## Tc₂AcC₂ in Fddd
r²SCAN results
net moment: 0.00 μB/atom

## InLa₃Cl₃ in Pm3̄m
r²SCAN+rVV10 results
net moment: 0.00 μB/atom

## In₂RhYb in Cmcm
r²SCAN results
net moment: 0.00 μB/atom

## Pd₂B₂O in I4/mmm
GGA-PBE results
net moment: 0.00 μB/atom

## RhScGe in Pnma
r²SCAN results
net moment: 0.00 μB/atom

## TcNb in Pm3̄m
GGA-PBE results
net moment: 0.00 μB/atom

## Mg3Au in P63/mmc
r²SCAN results
net moment: 0.00 μB/atom

## CdLu₂Se₄ in P2/c
r²SCAN+rVV10 results
net moment: 0.00 μB/atom

## AlSrH₄Cl in Pmmn
GGA-PBE results
net moment: 0.00 μB/atom

## Ag₄Ca₇Si₄ in Imm2
r²SCAN results
net moment: 0.00 μB/atom

## PdHf₂ in I4/mmm
GGA-PBE results
net moment: 0.00 μB/atom

## Rh₂ZrTe in P4/nmm
GGA-PBE results
net moment: 0.00 μB/atom

## AlNiLa₂ in Pm3̄m
r²SCAN results
net moment: 0.00 μB/atom

## VKTeO₆ in P2₁/m
r²SCAN+U results
net moment: 0.00 μB/atom

## HgPb₂O₂I₂ in C2/m
r²SCAN+rVV10 results
net moment: 0.00 μB/atom

## Co₂ThGeSi in I4mm
r²SCAN results
net moment: 0.32 μB/atom

## SnLi₂Cl₆ in P3̄1m
r²SCAN+rVV10 results
net moment: 0.00 μB/atom

## GaCa₆SbO₂ in Fm3̄m
r²SCAN results
net moment: 0.00 μB/atom

## zavaritskite (BiOF) in P4/nmm
r²SCAN+D4 results
net moment: 0.00 μB/atom

## AlCu₂Ni₂ in I4/mmm
GGA-PBEsol results
net moment: 0.00 μB/atom

## Tl₃SbO₄ in P2/c
r²SCAN+rVV10 results
net moment: 0.00 μB/atom

## RhTc in P6̄m2
r²SCAN+rVV10 results
net moment: 0.00 μB/atom

## Pd₂Tc₃Hf₄Na in P4/mmm
r²SCAN results
net moment: 0.00 μB/atom

## GaAg₉Te₂S₄ in P2₁3
r²SCAN+rVV10 results
net moment: 0.00 μB/atom

## β-KSiH₃
r²SCAN results
net moment: 0.00 μB/atom

## NaLiMoO4 in Pnma
r²SCAN results
net moment: 0.00 μB/atom

## Hf₂MgLiGe₂ in P4̄m2
GGA-PBE results
net moment: 0.00 μB/atom

## SrTlBr₃ in Cmcm
r²SCAN+rVV10 results
net moment: 0.00 μB/atom

## anticotunnite Na₂S
r²SCAN results
net moment: 0.00 μB/atom

## SnNi₂Er in P6₃/mmc
r²SCAN results
remark: 4f moments left out
net moment: 0.00 μB/atom

## Ga₄Rh₄Nd in P4/nmm
r²SCAN results
remark: 4f moments left out
net moment: 0.00 μB/atom

## GdSeI in Pmmn
r²SCAN+rVV10 results
net moment: 0.00 μB/atom